Computed values

Compound  Case  Functional  Remark  ¹⁷O C_Q [MHz]
InGaZnO4 in a low-density amorphous state at 5.53 g/cm³  O atom (bonded to 1 In, 1 Ga and 2 Zn; 3.62 Å from the defect) at interstitial H (charge +1; as a hydroxyl; nearest metals In at 2.5 Å, Zn at 2.6 Å, In at 2.6 Å, Zn at 2.7 Å and Ga at 2.9 Å)  LAK on r2SCAN geometries  such values missed their lab check; a learned potential made the glass; includes a lasting rearrangement of the glass  -2.62